DFT results

## ZrNiBC [P4/nmm]
r²SCAN results
electronic DOS at the Fermi energy: 0.48 per eV per atom

## BaSr2SnS4 [Imma]
r2SCAN+rVV10 results
cell volume per atom: 28.0 Å³ per atom

## CaBiInCl6 [P-31c]
r2SCAN+rVV10 shifted to the HSE06 gap results
ordinary-ray index of refraction at a wavelength of 589 nm: 2.03
refractive index n in the crystallographic c direction at λ = 589 nm: 2.02

## hexagonal Hf$_6$RhBi$_2$ [P-62m, no. 189]
r²SCAN results
absorptive part of the interband relative permittivity at 0.5 eV: 36
absorptive part of the interband relative permittivity at 0.75 eV: 34
absorptive part of the interband relative permittivity at 1 eV: 26
absorptive part of the interband relative permittivity at 1.25 eV: 28
absorptive part of the interband relative permittivity at 1.5 eV: 30
absorptive part of the interband relative permittivity at 2 eV: 21